CuMg2InSe4 [Cm] | r²SCAN with the gap of HSE06, with independent particles | highest principal refractive index at 1310 nm 2.69